Calculated properties

SrF2 (110) (Fm-3m) on an AlAs (110) (F-43m) substrate by r2SCAN+rVV10 with HSE06 band edges → valence band offset Ev(SrF2) − Ev(AlAs) -6.16 eV, conduction band offset Ec(SrF2) − Ec(AlAs) 0.927 eV
BaS (100) (Fm-3m) on a PbSe (100) (Fm-3m) substrate, fit 2 by r2SCAN+rVV10 with HSE06 band edges → valence band offset Ev(BaS) − Ev(PbSe) -1.01 eV, conduction band offset Ec(BaS) − Ec(PbSe) 1.74 eV
Si (100) (Fd-3m) on a CuBSe2 (101) (I-42d) substrate by r2SCAN+rVV10 with HSE06 band edges → valence band offset Ev(Si) − Ev(CuBSe2) 0.351 eV, conduction band offset Ec(Si) − Ec(CuBSe2) -0.878 eV
MoO3 (100) (Pnma) on a MoS2 (0001) (P63/mmc) substrate by r2SCAN+rVV10 with HSE06 band edges → valence band offset Ev(MoO3) − Ev(MoS2) -2.30 eV, conduction band offset Ec(MoO3) − Ec(MoS2) -0.544 eV
Li2Se (111) (Fm-3m) on a Ge (111) (Fd-3m) substrate by r2SCAN+rVV10 with HSE06 band edges → valence band offset Ev(Li2Se) − Ev(Ge) -0.702 eV, conduction band offset Ec(Li2Se) − Ec(Ge) 2.30 eV
Al2O3 (0001) (R-3c) on a GaAs (111)A (F-43m) substrate, fit 2 by r2SCAN+rVV10 with HSE06 band edges → valence band offset Ev(Al2O3) − Ev(GaAs) -4.23 eV, conduction band offset Ec(Al2O3) − Ec(GaAs) 2.66 eV [expt.: the interface of GaAs with Al2O3: valence band offset = 3.67 eV (GaAs's edge is the higher, film, HR-XPS core-level), conduction band offset = 2.09 eV (Al2O3's edge is the higher, (100) face, ALD film on S-passivated n-GaAs, XPS and energy loss)]
C2/c Ta2O5(111) on R-3c GaF3(01-12) by r2SCAN+rVV10 with HSE06 band edges → valence band offset Ev(Ta2O5) − Ev(GaF3) 3.06 eV, conduction band offset Ec(Ta2O5) − Ec(GaF3) -0.0107 eV
ThO2 (110) (Fm-3m) on a GaP (110) (F-43m) substrate by r2SCAN+rVV10 with HSE06 band edges → valence band offset Ev(ThO2) − Ev(GaP) -3.19 eV, conduction band offset Ec(ThO2) − Ec(GaP) 0.626 eV
P63mc GaN(11-20) on R-3 MgTiO3(01-12) by r2SCAN+rVV10 with HSE06 band edges → valence band offset Ev(GaN) − Ev(MgTiO3) 1.78 eV, conduction band offset Ec(GaN) − Ec(MgTiO3) -0.287 eV
C (111) (Fd-3m) on a La2O3 (0001) (P-3m1) substrate by r2SCAN+rVV10 with HSE06 band edges → valence band offset Ev(C) − Ev(La2O3) 2.53 eV, conduction band offset Ec(C) − Ec(La2O3) 2.56 eV
ZnCN2 (110) (I-42d) on a CuGaSe2 (101) (I-42d) substrate by r2SCAN+rVV10 with HSE06 band edges → valence band offset Ev(ZnCN2) − Ev(CuGaSe2) -2.00 eV, conduction band offset Ec(ZnCN2) − Ec(CuGaSe2) 1.56 eV
P-3m1 ZrSe2(0001) on R-3m Bi2Te3(0001) by r2SCAN+rVV10 with HSE06 band edges → valence band offset Ev(ZrSe2) − Ev(Bi2Te3) -0.385 eV, conduction band offset Ec(ZrSe2) − Ec(Bi2Te3) 0.199 eV
SiO2 (001) (P41212) on a CuBS2 (101) (I-42d) substrate by r2SCAN+rVV10 with HSE06 band edges → valence band offset Ev(SiO2) − Ev(CuBS2) -3.32 eV, conduction band offset Ec(SiO2) − Ec(CuBS2) 1.50 eV
Fm-3m Ba2MgWO6(110) on F-43m SiGe(110) by r2SCAN+rVV10 with HSE06 band edges → valence band offset Ev(Ba2MgWO6) − Ev(SiGe) -3.91 eV, conduction band offset Ec(Ba2MgWO6) − Ec(SiGe) -0.631 eV
NaCl (100) (Fm-3m) on a CaMg2As2 (10-11) (P-3m1) substrate by r2SCAN+rVV10 with HSE06 band edges → valence band offset Ev(NaCl) − Ev(CaMg2As2) -4.34 eV, conduction band offset Ec(NaCl) − Ec(CaMg2As2) 0.503 eV
Na3Sb (0001) (P63/mmc) on a SiC2N4 (111) (Pn-3m) substrate by r2SCAN+rVV10 with HSE06 band edges → valence band offset Ev(Na3Sb) − Ev(SiC2N4) 3.45 eV, conduction band offset Ec(Na3Sb) − Ec(SiC2N4) -1.23 eV
MgBr2 (0001) (P-3m1) on a K2HgO2 (110) (I4/mmm) substrate, fit 2 by r2SCAN+rVV10 with HSE06 band edges → valence band offset Ev(MgBr2) − Ev(K2HgO2) -2.83 eV, conduction band offset Ec(MgBr2) − Ec(K2HgO2) -0.659 eV
NaCl (110) (Fm-3m) on a Cu3NbS4 (110) (P-43m) substrate, fit 2 by r2SCAN+rVV10 with HSE06 band edges → valence band offset Ev(NaCl) − Ev(Cu3NbS4) -2.58 eV, conduction band offset Ec(NaCl) − Ec(Cu3NbS4) 1.52 eV
AlN (0001)A (P63mc) on a WS2 (0001) (P63/mmc) substrate by r2SCAN+rVV10 with HSE06 band edges → valence band offset Ev(AlN) − Ev(WS2) -0.606 eV, conduction band offset Ec(AlN) − Ec(WS2) 3.53 eV
ZnO (10-10) (P63mc) on a Zn2PN3 (100) (Cmc21) substrate by r2SCAN+rVV10 with HSE06 band edges → valence band offset Ev(ZnO) − Ev(Zn2PN3) -0.673 eV, conduction band offset Ec(ZnO) − Ec(Zn2PN3) -2.36 eV
Ga2O3 (100) (C2/m) on a LuPO4 (110) (I41/amd) substrate by r2SCAN+rVV10 with HSE06 band edges → valence band offset Ev(Ga2O3) − Ev(LuPO4) 0.722 eV, conduction band offset Ec(Ga2O3) − Ec(LuPO4) -3.40 eV
Si (110) (Fd-3m) on a La2Si2O7 (011) (P21/c) substrate by r2SCAN+rVV10 with HSE06 band edges → valence band offset Ev(Si) − Ev(La2Si2O7) 2.52 eV, conduction band offset Ec(Si) − Ec(La2Si2O7) -3.31 eV
HfZrO4 (001) (P21) [ferroelectric hafnia (100)] on a ScAlN2 (010) (Pmc21) [wurtzite (10-10)] substrate by r2SCAN+rVV10 with HSE06 band edges → valence band offset Ev(HfZrO4) − Ev(ScAlN2) -2.32 eV, conduction band offset Ec(HfZrO4) − Ec(ScAlN2) -0.809 eV
LiI (100) (Fm-3m) on a LaN (100) (Fm-3m) substrate by r2SCAN+rVV10 with HSE06 band edges → valence band offset Ev(LiI) − Ev(LaN) -2.47 eV, conduction band offset Ec(LiI) − Ec(LaN) 1.85 eV